Task: estimate the r²SCAN result for the zirconium oxide ZrO2 (space group P42/nmc) (tetragonal structure, in tension along [110], other stresses relaxed) (remark: past the first instability in r2SCAN; on a coarse k-mesh that may miss the band edges).
Answer: band gap at the r2SCAN maximum stress 0.00 eV

Task: estimate the LAK ΔSCF on r2SCAN geometries result for a Hf atom (bonded to 5 O at 1.99 to 2.41 Å and 1 Mo at 3.44 Å; 2.0 Å from the defect's centre; 2.6 Å into the monoclinic HfO2(010) from the electrode's outer plane) at an O vacancy (1.7 Å into the monoclinic HfO2(010) from the electrode's outer plane) in a stack of Mo(110)/m-HfO2(010)/Mo(110) stack with 5.6 extra O atoms per nm² (remark: atoms' shifts narrowly missed their lab check; one small model of the interface; a final state screened by an electron from the metal, up to 1 eV under the poorly screened one; the shift's zero is unsure by a few tenths of an eV; the frozen core made Hf's shifts 21% too large in test molecules).
Answer: Hf 4f binding energy shift referenced to the average in defect-free monoclinic HfO2(010) at 3–5.5 Å from the metal -0.90 eV

Task: estimate the CCSD(T) with measured sublimation enthalpies and rev-vdW-DF2's formation energy of the solid result for the reaction ScCp3(g) + 1/2 Si3H8(g) → ScSi(s) + 1/2 cyclo[CH(SiH3)CHCHCHCH](g) + 5/2 CpH(g).
Answer: ΔH(298 K) of reaction 1.50 eV

Task: estimate the ωB97M-V/SMD//B3LYP-D4 result for the first intermediate in the aqueous cleavage of the Si-O bond of SiF3-OSi(OH)3 (a cluster model of SiO2) by OH⁻ (1 further explicit water, etchant at 1 mol/L, associative path; at this point: adduct).
Answer: WBI(Si–O_leaving) 0.67, IAO partial charge of the central Si 2.00 e and IAO charge on the leaving O -1.03 e